Computed values

formula & symmetry & case & theory & remark & defect formation energy [eV] \\
\hline
BaSn2O3 & C2 & neutral Ba vacancy (4-fold site), 36-atom cell, from the pure elements & mBEEF & doubtful: it includes the strain energy of another functional's geometry & 6.90 \\
Y3Fe4Ga4 & I-42m & neutral Y vacancy, 33-atom cell, from the pure elements & SCAN+rVV10 & doubtful: it includes the strain energy of another functional's geometry & 2.57 \\
LaPtSb & P63mc & neutral La vacancy, 24-atom cell, from the pure elements & PET-MAD-S 1.6 (machine-learned potential) & - & 4.19 \\
Hf5TiC6 & P-3m1 & neutral C vacancy (site 2 of 3), 36-atom cell, from the pure elements & DFT (PBEsol) & - & 0.75 \\
orthorhombic Al3Ca4Si & Pmm2 & neutral Ca-site vacancy (VCa) (next to 3 Al and 4 Si), 32-atom supercell, referenced to the pure elements & DFT-LDA & doubtful: it includes the strain energy of another functional's geometry & 2.88 \\
La6Sb2AsTe3 & P-1 & neutral Te vacancy (site 2 of 2), 36-atom cell, from the pure elements & DFT (PBEsol) & - & 4.09 \\
hexagonal Ir3HfB4 & P6_3/m & neutral Ir on the Hf site (IrHf), 32-atom supercell, referenced to the pure elements & r2SCAN+D3(BJ) & - & 4.35 \\
MgZrPtPd & F-43m & neutral Pt-on-Zr antisite, 32-atom cell, from the pure elements & DFT (PBEsol) & - & 1.33 \\
triclinic Cs2SbSnH & P-1 & neutral interstitial Cu (Cu_i), 30-atom supercell, referenced to the pure elements & MACE-MPA-0+D3(BJ) (machine-learned potential) & - & 1.28 \\
rhombohedral Pb7S5Se2 & R-3m & neutral Se-site vacancy (VSe), 42-atom supercell, referenced to the pure elements & rSCAN & doubtful: it includes the strain energy of another functional's geometry & 2.56 \\
hexagonal AlYCO & P6_3mc & neutral C-site vacancy (VC), 32-atom supercell, referenced to the pure elements & r2SCAN meta-GGA & - & 2.90 \\
trigonal SnGe14C & P3m1 & neutral C-site vacancy (VC), 64-atom supercell, referenced to the pure elements & r2SCAN meta-GGA & - & -2.53 \\
La5AgS8 & I-4 & neutral Ag-on-La antisite (site 2 of 2), 28-atom cell, from the pure elements & SCAN+rVV10 & doubtful: it includes the strain energy of another functional's geometry & 7.10 \\
BaPtBiO6 & P312 & neutral Pt interstitial, 27-atom cell, from the pure elements & OFR2 & doubtful: it includes the strain energy of another functional's geometry & -1.50 \\
hexagonal CuAuCa2P2 & P-6m2 & neutral Au on the Ca site (AuCa), 24-atom supercell, referenced to the pure elements & DFT (PBEsol) & - & 3.30 \\
monoclinic Sn5Cu6Au & Pm & neutral Sn on the Cu site (SnCu) (next to 1 Au, 2 Cu and 5 Sn), 24-atom supercell, referenced to the pure elements & DFT (PBEsol) & - & 0.51 \\
MgPb2S2Se & P-3m1 & neutral Pb-on-S antisite, 24-atom cell, from the pure elements & r2SCAN+rVV10 & - & 4.15 \\
tetragonal CoSrSi & P4/nmm & neutral Si-site vacancy (VSi), 24-atom supercell, referenced to the pure elements & DFT (PBEsol) & - & 3.43 \\
monoclinic ZrCs2Cl4Br2 & C2/m & neutral Cs-site vacancy (VCs), 36-atom supercell, referenced to the pure elements & DFT (PBEsol) & - & 5.25 \\
tetragonal Al9Cu2Ir & P4/mmm & neutral Al-site vacancy (VAl) (site 1 of 4), 48-atom supercell, referenced to the pure elements & r2SCAN+SOC & doubtful: it includes the strain energy of another functional's geometry & 0.45 \\
monoclinic ordered W0.25Mo0.75S0.5Se1.5 & Pm & neutral Se-site vacancy (VSe) (site 1 of 6), 24-atom supercell, referenced to the pure elements & r2SCAN+rVV10 & - & 3.07 \\
trigonal La3SeS2 & P-3m1 & neutral S-site vacancy (VS), 24-atom supercell, referenced to the pure elements & DFT (PBEsol) & - & 4.90 \\
Ga4Al3P4As3 & R3m & neutral As-on-Ga antisite (site 3 of 4), 42-atom cell, from the pure elements & rSCAN & doubtful: it includes the strain energy of another functional's geometry & 2.66 \\
monoclinic InAg3 & C2/m & neutral Ag-site vacancy (VAg) (site 1 of 3), 32-site supercell, μ_In at the In-rich limit & PET-OMat-S (machine-learned potential) & - & 0.36 \\
cubic SnAgSb & F-43m & neutral interstitial H (H_i), 24-atom supercell, referenced to the pure elements & DFT (PBEsol) & - & 0.96 \\
hexagonal Zn6TaTi2 & P6/mmm & neutral Ta on the Zn site (TaZn), 27-atom supercell, referenced to the pure elements & MACE-MPA-0 (machine-learned potential) & - & 0.91 \\
SrCaBi6 & P4/mmm & neutral Bi-on-Ca antisite, 32-atom cell, from the pure elements & r2SCAN+SOC & - & 3.01 \\
orthorhombic Al8Cu4Yb & Immm & neutral Cu on the Al site (CuAl) (10-fold site), 26-atom supercell, referenced to the pure elements & SCAN+rVV10 & doubtful: it includes the strain energy of another functional's geometry & -0.39 \\
ScAgTe2 & P-421m & neutral Ag vacancy, 32-atom cell, from the pure elements & SevenNet-l3i5 (machine-learned potential) & - & 0.07 \\
tetragonal PtRhIr2 & P4/mmm & neutral Pt on the Ir site (PtIr), 32-atom supercell, referenced to the pure elements & r2SCAN+SOC & doubtful: it includes the strain energy of another functional's geometry & -0.11 \\
cubic CuRhV6 & Pm-3 & neutral Rh-site vacancy (v_Rh), 32-atom supercell, referenced to the pure elements & BLYP & doubtful: it includes the strain energy of another functional's geometry & 3.29 \\
ZrMoN2 & R-3 & neutral Mo-on-Zr antisite (site 2 of 2), 48-atom cell, from the pure elements & PET-OMat-S (machine-learned potential) & - & 1.64 \\